DFT results

1. Cu in Fm3̄m, No. 225, (100) cleavage through a layer of substitutional Li on Cu sites, Li coverage 3.92 atoms nm⁻² or 1 per 4 primitive 1×1 cells, no net cell charge, cleavage through a 1.79 Å interlayer gap: RPBE on rescaled r2SCAN geometries (remark: the same calculation in r2SCAN missed its lab check) change in relaxed cleavage energy per lithium atom (energy of segregation from the crystal to the cleaved surface, negative means embrittlement) -0.41 eV, relative change in relaxed cleavage energy compared with the pristine crystal -9.7 %